Calculated properties

## half-Heusler ZrCoBi, hole-type charge carriers
HSE06 with spin–orbit coupling results
maximum PF/τ at 300 K with a Seebeck coefficient of at least 100 μV/K in magnitude: 9.1 ×10¹⁰ W/(m K² s)

## zinc sulphide (space group P3m1), hole-type charge carriers
HSE06 with spin–orbit coupling results
maximum PF/τ at 300 K with a Seebeck coefficient of at least 100 μV/K in magnitude: 9.2 ×10¹⁰ W/(m K² s)

## ordered CdTe$_{0.2}$Se$_{0.8}$ (space group P3m1), electrons as charge carriers
r2SCAN with spin–orbit coupling results
remark: The undoped crystal's own electrons and holes change the coefficient by 10 μV/K or more up to 10¹⁸ per cm³ at 600 K and up to 10¹⁹ at 900 K, and the second set's often at heavier doping and lower temperature too. Those values hang on the gap, and on giving electrons and holes the same relaxation time. r2SCAN usually makes a gap too narrow. HSE06 gives these bands a gap of 0.58 eV
maximum PF/τ at 900 K with a Seebeck coefficient of at least 100 μV/K in magnitude: 4.4 ×10¹⁰ W/(m K² s)

## BaMg$_5$Sb$_4$ (space group P$\bar{3}$m1), hole-type charge carriers
HSE06 with spin–orbit coupling results
peak relaxation-time-normalized power factor at 600 K: 10 ×10¹⁰ W/(m K² s)
peak relaxation-time-normalized power factor at 900 K: 18 ×10¹⁰ W/(m K² s)